W3MoSe8 (P-6m2) was studied in HSE06 + SOC, where its undoped conductivity over relaxation time (c, 600 K) equals 4.8e-06 ×10¹⁸ per Ω m s and its undoped conductivity over relaxation time (c, 900 K) equals 0.00058 ×10¹⁸ per Ω m s.